Simulation summary

Formula  Theory  Remark  D(0 K) [eV]
loss of Cl⁻ from gaseous MoCl5(OH)⁻ to give MoCl4(OH)  ωB97M-V//ωB97X-D3(BJ)  not checked against measurements; far from the other functionals  2.33
the gas-phase dissociation Te(iPr)F⁺ → Te(iPr)⁺ + F  ωB97M-V//ωB97X-D3(BJ)  not checked against measurements  3.48
the gas-phase dissociation SiClBr⁻ → SiCl⁻ + Br  ωB97M-V//ωB97X-D3(BJ)  not checked against measurements  3.85
the gas-phase dissociation ClF⁻ → Cl + F⁻  ωB97M-V//ωB97X-D3(BJ)  not checked against measurements  1.67
unimolecular decomposition of the isolated InCl(OH) cation to InCl + OH⁺  ωB97M-V//ωB97X-D3(BJ)  not checked against measurements  6.69
the gas-phase dissociation ZrCl(NH2)⁺ → Zr(NH2)⁺ + Cl  ωB97M-V//ωB97X-D3(BJ)  not checked against measurements  4.70
gas-phase dissociation Si(iPr)Cl2⁺ → Si(iPr)Cl⁺ + Cl  ωB97M-V//ωB97X-D3(BJ)  not checked against measurements  4.51
gas-phase reaction AlH3(C2H4)⁻ → AlH3⁻ + C2H4  ωB97M-V//ωB97X-D3(BJ)  not checked against measurements  0.89
loss of Cl⁻ from gaseous TaCl2(NH2)⁻ to give TaCl(NH2)  ωB97M-V//ωB97X-D3(BJ)  not checked against measurements; a ground state's spin is unsure; spin-contaminated  2.13
gas-phase release of a singly charged chlorine cation from SiCl3(NH2)⁺ to form SiCl2(NH2)  ωB97M-V//ωB97X-D3(BJ)  not checked against measurements  7.79
the gas-phase dissociation Ru(NMe2)3⁻ → Ru(NMe2)2⁻ + NMe2  ωB97M-V//ωB97X-D3(BJ)  not checked against measurements; a ground state's spin is unsure  2.59
gas-phase dissociation WO2(NMe2)⁺ → WO2 + NMe2⁺  ωB97M-V//ωB97X-D3(BJ)  not checked against measurements; spin-contaminated; a ground state's spin is unsure; the ion is taken intact, though it has a lower isomer  4.88
gas-phase reaction P(CF3)⁻ → P + CF3⁻  ωB97M-V//ωB97X-D3(BJ)  not checked against measurements  2.76
reaction IrCl2(NH2)⁺(g) → IrCl2⁺(g) + NH2(g)  ωB97M-V//ωB97X-D3(BJ)  not checked against measurements  3.94
unimolecular decomposition of the isolated W(CO)5(N2) cation to W(CO)5 + N2⁺  ωB97M-V//ωB97X-D3(BJ)  not checked against measurements; far from the other functionals  9.12
the gas-phase dissociation WCl4Br⁺ → WCl4⁺ + Br  ωB97M-V//ωB97X-D3(BJ)  not checked against measurements  1.43